Calculated properties

formula, case, method, remark, initial-state O 1s binding-energy shift (relative to its element's mean in the defect-free film) [eV], initial-state O 1s binding-energy shift (relative to the same atom without the defect) [eV]
amorphous InGaZnO4 (cooled at 270 K/ps), "O atom (bonded to 1 In, 2 Ga and 1 Zn; 2.96 Å from the defect) at an O vacancy (charge +2; the missing O was bonded to 1 In, 1 Ga and 1 Zn; nearest metals In at 2.6 Å, Zn at 2.7 Å, Zn at 2.8 Å, Ga at 2.9 Å and In at 3.1 Å)", DFT (r2SCAN), "not checked against measurements; a learned potential made the glass; includes a lasting rearrangement of the glass; without the cell's charged background, about 0.2 eV higher per unit of positive charge; with the core hole its sign may differ", 0.37, 0.08